formula  symmetry  system  theory  result
tetragonal Bi2Y6O6Te  I4/mmm, no. 139  -  r2SCAN  volume 19.9 Å³/atom
NbW3C3N  Pmm2  -  r2SCAN  phonon-limited resistivity at 300 K along the best direction in r2SCAN 14.96 μΩ cm; ratio of the highest to the lowest resistivity by direction in r2SCAN 1.40; phonon-limited resistivity at 77 K by Ziman's formula in r2SCAN 1.12 μΩ cm; rise of the phonon-limited resistivity with temperature at 300 K in r2SCAN 0.509 % per K; Drude lifetime of the electrons at 300 K in r2SCAN 42.7 fs; plasma energy in r2SCAN 2.62 eV
tetragonal CrNiMg30O32  P4/mmm, no. 123  -  r2SCAN+U  volume 9.3 Å³/atom
tetragonal Al2MgSe4  I-42m, no. 121  -  r2SCAN+rVV10  density 3.76 g/cm³; energy above competing phases 18 meV/atom; cohesive energy 4.01 eV/atom
trigonal Cd2YLiTe4  P3m1, no. 156  -  r2SCAN+rVV10  volume 33.3 Å³/atom
ThBeB3  P4/mbm  -  r2SCAN  volume 12.0 Å³/atom
orthorhombic CuTlO  Cmcm, no. 63  -  r2SCAN+U  net moment 0.00 μB/atom
monoclinic WRbCsO2F4  Cm, no. 8  temperature: 300  Boltzmann equation in PET-MAD, on a structure that the potential relaxed and DFT didn't  mean width of the phonons, as a share of their frequency, at 300 K by the Boltzmann equation in a learned potential 9.90 %